DFT results

When the (10-10) surface of L11 PtCu in R-3m (3.9 Å film) is calculated with r²SCAN, the work function φ is 5.34 eV.